Computed values

DFT (r2SCAN) gives AgNb₃O₈ in P2₁/c a distance to the next valence band of 0.00 eV.
DFT (r2SCAN) gives KErP4O12 in P21 a distance to the next valence band of 0.01 eV.
DFT (r2SCAN) gives HfLi₂O₄Zn in I4̄m2 a distance to the next valence band of 0.84 eV.
r2SCAN+rVV10 predicts that Br₂Cl₂PdRb₂ in Pmm2 has a distance to the next valence band of 0.00 eV.
DFT (r2SCAN) predicts that AuF₆Sb in Fm3̄m has a distance to the next valence band of 0.00 eV.
DFT (r2SCAN) predicts that Cs₃Ge₂RbZn₂ in Pm has a distance to the next valence band of 0.84 eV.
r2SCAN+rVV10 gives AsF₆NS₂ in C2/m a distance to the next valence band of 0.10 eV.
r2SCAN+rVV10 gives K₂LaSe₄Sm in P2/m a distance to the next valence band of 0.00 eV.